DFT results

Calculations on Al₃Zn₂Mg₂ (space group No. 12) with DFT-r2SCAN yield a mean Bader basin volume (Mg) of 6.8 Å³, a mean Bader basin volume (Zn) of 27.0 Å³ and a mean Bader basin volume (Al) of 18.7 Å³.

In the lab, ZnGeP2 (I-42d) shows a hole mass of 0.5 m_e (260 to 430 K, transport). In the lab, ZnGeP2 (chalcopyrite, I-42d) shows a hole mass of 0.5 m_e. Calculations on ZnGeP2 (space group P-4m2) with DFT-r2SCAN yield a hole mass (in the ab plane) of 0.32 m_e and a hole mass (along c) of 0.40 m_e.

With DFT-r2SCAN, we obtain for GaNi₅ (space group No. 65) a colour CIELAB (L*) of 85, a colour CIELAB (a*) of -1, a colour CIELAB (b*) of 3 and a colour CIELAB (C*) of 3.

With DFT-r2SCAN, we obtain for Ga₂Pb₂S₅ (space group No. 61) a mean Bader charge (Pb) of 1.13 e, a mean Bader charge (Ga) of 1.32 e and a mean Bader charge (S) of -0.98 e.